gaseous Ru(CH3O)F4 / PBE0-D3(BJ)//ωB97X-D3(BJ) / doublet–quartet energy difference E(doublet) − E(quartet): 45.7 kJ mol⁻¹